Computed values

| crystal | space group | system | functional | median speed (heat carriers along the best direction) [km/s] | median lifetime (heat carriers along the best direction) [ps] |
|---|---|---|---|---|---|
| NaAg3O2 | Ibam | at T = 300 K | r2SCAN | 1.2 | 5.3 |